Task: estimate the rev-vdW-DF2 result for a WSSe/WSSe bilayer whose lower layer has its Se side up and upper layer its Se side down (S-W-Se then Se-W-S from the bottom), sliding from AbA BcB to AbA CaC (at -2% biaxial strain, sites lettered from the bottom, anions in capitals) (remark: the same calculation in r2SCAN+rVV10 missed its lab check; sensitive to the choice of valence shells).
Answer: FK-model width of a shear domain boundary 4.74 nm

Task: estimate the DFT-LDA result for a bilayer of BiTeI (I-Bi-Te from the bottom) on BiTeI (Te-Bi-I from the bottom) sliding from AbC AcB to AbC BaC stacking (sites lettered from the bottom, anions in capitals) (remark: the same calculation in r2SCAN+rVV10 missed its lab check).
Answer: FK-model width of a shear domain boundary 2.90 nm

Q: What does DFT-LDA give for a bilayer of H-MoSeTe (Te-Mo-Se from the bottom) on H-MoSeTe (Se-Mo-Te from the bottom) sliding from AbA BcB to AbA CaC stacking (sites lettered from the bottom, anions in capitals) (remark: the same calculation in r2SCAN+rVV10 missed its lab check)?
A: The FK-model width of a shear domain boundary is 3.58 nm.